{"compound": "BiMg30NiO32", "space_group": "Pmmm, #47", "method": "r2SCAN+U", "absolute value of the nuclear quadrupole coupling constant of nickel [MHz]": 112, "Ni NQR frequency ν_NQR (highest line) [MHz]": 56.0}
{"compound": "ZnMn(SeO4)2", "space_group": "I-4m2, #119", "method": "r2SCAN+U", "absolute value of the nuclear quadrupole coupling constant of manganese [MHz]": 0.157, "Mn NQR frequency ν_NQR (highest line) [MHz]": 0.046}
{"compound": "Zr3NiIrCuAl3", "space_group": "P-6, #174", "method": "r2SCAN", "absolute value of the nuclear quadrupole coupling constant of nickel [MHz]": 11.0, "Ni NQR frequency ν_NQR (highest line) [MHz]": 5.49, "EFG tensor eigenvalue Vzz for Cu [×10²¹ V/m²]": 1.43, "EFG asymmetry parameter η at the Cu site": 0.00, "absolute value of the nuclear quadrupole coupling constant of copper [MHz]": 7.63, "Cu NQR frequency ν_NQR (highest line) [MHz]": 3.81}
{"compound": "Tl2MnScO6", "space_group": "P1, #1", "method": "r2SCAN", "absolute value of the nuclear quadrupole coupling constant of scandium [MHz]": 9.23, "Sc NQR frequency ν_NQR (highest line) [MHz]": 1.94}
{"compound": "Ce3AlVS7", "space_group": "P6_3, #173", "method": "r2SCAN", "absolute value of the nuclear quadrupole coupling constant of vanadium [MHz]": 0.772, "V NQR frequency ν_NQR (highest line) [MHz]": 0.165}
{"compound": "La3Sb2S", "space_group": "Immm", "method": "r2SCAN+rVV10", "absolute value of the nuclear quadrupole coupling constant of sulfur [MHz]": 1.89, "S NQR frequency ν_NQR (highest line) [MHz]": 0.993}
{"compound": "NaLiGeBr4", "space_group": "Imma", "method": "r2SCAN+rVV10", "absolute value of the nuclear quadrupole coupling constant of lithium [MHz]": 0.035, "Li NQR frequency ν_NQR (highest line) [MHz]": 0.020, "EFG tensor eigenvalue Vzz for Ge [×10²¹ V/m²]": -2.66, "EFG asymmetry parameter η at the Ge site": 0.17, "absolute value of the nuclear quadrupole coupling constant of germanium [MHz]": 12.6, "Ge NQR frequency ν_NQR (highest line) [MHz]": 2.10}
{"compound": "Sc2Cu3Al", "space_group": "P6_3/mmc, #194", "method": "r2SCAN", "absolute value of the nuclear quadrupole coupling constant of copper [MHz]": 6.97, "Cu NQR frequency ν_NQR (highest line) [MHz]": 3.90, "EFG tensor eigenvalue Vzz for Al [×10²¹ V/m²]": 0.27, "EFG asymmetry parameter η at the Al site": 0.00, "absolute value of the nuclear quadrupole coupling constant of aluminum [MHz]": 0.964, "Al NQR frequency ν_NQR (highest line) [MHz]": 0.289}